First-principles data

[HSE06] HfTi2Ga2 (P4/mbm), (100) surface, 3.6 Å film: calculated band gap E_g = 0.00 eV
[PET-OMat-S (machine-learned potential)] Cd4Zn2Se5Te (P3m1), neutral Cd-on-Zn antisite (next to 4 Se), 36-atom cell, from the pure elements: defect formation enthalpy ΔH_f = -0.05 eV